Simulation summary

Within PBEsol on r²SCAN geometries, 1/2[11̄0](110) slip in hafnium nitride (Fm3̄m) (in-plane biaxial strain of +2% (positive = tensile)) (remark: not checked against measurements) is found to have a γus (normal relaxation only) of 1401 mJ/m².
Slip by 1/2[1-10] on (111) in SiC (F-43m) (in the shuffle set, under 2% tensile biaxial strain in the plane) was studied in PBEsol on r²SCAN geometries (remark: not checked against measurements), where its γus (normal and lateral relaxation) equals 3432 mJ/m².
Within r2SCAN meta-GGA, slip by 1/3[2-1-10] on (0001) in Os (P63/mmc) (remark: not checked against measurements) is found to have a γus (normal relaxation only) of 2021 mJ/m², a fractional slip displacement at the energy maximum, relaxed only along the plane normal of 0.5 and a peak restoring shear stress from the GSFE curve, normal-only relaxation of 30.23 GPa.
Slip by 1/2[1-10] on (111) in InP (F-43m) (in the shuffle set, under 2% tensile biaxial strain in the plane) was studied in HSE06 on r²SCAN geometries (remark: not checked against measurements; the cell has little or no gap), where its γus (normal relaxation only) equals 1113 mJ/m².
Within HSE06 on r²SCAN geometries, 1/2[11̄0](111) slip in boron phosphide (F4̄3m) (slip between the widely spaced atomic planes (shuffle)) (remark: not checked against measurements) is found to have a γus (normal and lateral relaxation) of 3756 mJ/m².
Within LDA on r²SCAN geometries, 1/2[11̄1](110) slip in tantalum (Im3̄m) (compressed by 3% perpendicular to the plane, with the work term for that constant stress included) (remark: not checked against measurements) is found to have a γus (normal relaxation only) of 895 mJ/m².
Within r2SCAN meta-GGA, slip by 1/3[20-2-1] on (01-12) in Ga2O3 (R-3c) (between atomic planes 1.43 Å apart) (remark: not checked against measurements) is found to have a γus (normal relaxation only) of 3517 mJ/m², a fractional slip displacement at the energy maximum, relaxed only along the plane normal of 0.71 and a peak restoring shear stress from the GSFE curve, normal-only relaxation of 34.52 GPa.
Slip by [0001] on (11-20) in TiB2 (P6/mmm) (between atomic planes 1.51 Å apart) was studied in RPBE on r²SCAN geometries (remark: not checked against measurements), where its γus (normal relaxation only) equals 4314 mJ/m².
Within LDA on r²SCAN geometries, 1/3[11̄00](0001) slip in gallium nitride (P6₃mc) (glide set, 3% tensile strain normal to the slip plane, including the work done against the constant normal stress) (remark: not checked against measurements) is found to have a γus (normal relaxation only) of 1760 mJ/m² and a generalized stacking fault energy (GSFE) at the end of the slip path, relaxed only normal to the fault plane of 35.8 mJ/m².
Slip by [001] on (110) in Mo (Im-3m) was studied in r2SCAN meta-GGA (remark: not checked against measurements), where its γus (normal relaxation only) equals 2667 mJ/m², its fractional slip displacement at the energy maximum, relaxed only along the plane normal equals 0.5 and its peak restoring shear stress from the GSFE curve, normal-only relaxation equals 26.78 GPa.
Within PBEsol on r²SCAN geometries, slip on (010) with slip vector [101̄] in titanium disilicide (Cmcm) (interlayer distance across the slip plane: 1.58 Å, short axis a, intermediate axis c, long axis b) (remark: not checked against measurements) is found to have a γus (normal and lateral relaxation) of 1746 mJ/m².
Slip on (110) with slip vector [001] in ruthenium aluminide (Pm3̄m) (compressed by 3% perpendicular to the plane, with the work term for that constant stress included) was studied in LDA on r²SCAN geometries (remark: not checked against measurements; the true top may lie between two points), where its γus (normal and lateral relaxation) equals 1253 mJ/m².
1/2[11̄0](111) slip in indium antimonide (F4̄3m) (on the shuffle plane, slip plane compressed equibiaxially by 2%) was studied in r2SCAN meta-GGA (remark: not checked against measurements), where its γus (normal and lateral relaxation) equals 627 mJ/m² and its u_max/u_slip on the γ-line, relaxed both normal to the plane and sideways equals 0.5.
Slip on (100) with slip vector [001] in niobium (Im3̄m) was studied in RPBE on r²SCAN geometries (remark: not checked against measurements), where its γus (normal relaxation only) equals 1919 mJ/m².
Within HSE06 on r²SCAN geometries, 1/6[112̄](111) slip in carbon (Fd3̄m) (glide set, 3% tensile strain normal to the slip plane, including the work done against the constant normal stress) (remark: not checked against measurements) is found to have a γus (normal relaxation only) of 5992 mJ/m² and a generalized stacking fault energy (GSFE) at the end of the slip path, relaxed only normal to the fault plane of 140 mJ/m².
Within LDA on r²SCAN geometries, 1/6[112̄](111) slip in zinc selenide (F4̄3m) (cut through the narrowly spaced double layer, i.e. the glide set) (remark: not checked against measurements) is found to have a γus (normal relaxation only) of 821 mJ/m² and a generalized stacking fault energy (GSFE) at the end of the slip path, relaxed only normal to the fault plane of 22.7 mJ/m².